First-principles data

Task: estimate the r²SCAN result for barium dioxide in C2/m, No. 12.
Answer: average nearest-neighbor distance at the 8-coordinate Ba site 2.768 angstrom